r2SCAN run on La3Ni4Si4(017) slab (space group #71), without spin polarization finished: work function = 3.48 eV
r2SCAN run on TbMg2 (space group P63/mmc), (10-11) surface finished: work function = 3.47 eV
r2SCAN run on Sr2NbO4 (space group I4/mmm), (101) surface finished: work function = 2.52 eV
r2SCAN run on YAl(310) slab (space group #221) finished: work function = 3.40 eV
r2SCAN run on TmMn4Si2 (space group Cmmm), (061) surface finished: work function = 3.84 eV
r2SCAN run on K2NiF4-type Sr2CrO4(001) slab finished: work function = 3.03 eV
r2SCAN run on beta-thorium disilicide(20-21) slab finished: work function = 3.90 eV
r2SCAN run on LaMg2Ni9(01-15) slab (space group #166) finished: work function = 3.67 eV